InNaSe₂ [I4̄2d] by r²SCAN → high-frequency relative permittivity 4.91
SnCs₂As₂ [Ibam] by r²SCANh → high-frequency relative permittivity 5.49, min ω_opt(Γ) 37 cm-1, wavenumber of the highest vibrational mode at the Brillouin zone center with TO–LO splitting 232 cm-1
TaTiCaNaO₆ [Pc] by r²SCANh → high-frequency relative permittivity 4.80, min ω_opt(Γ) 81 cm-1, wavenumber of the highest vibrational mode at the Brillouin zone center with TO–LO splitting 897 cm-1
Mg2MnSnO6 [R3] by HSE06, on the structure from r²SCAN → high-frequency relative permittivity 4.21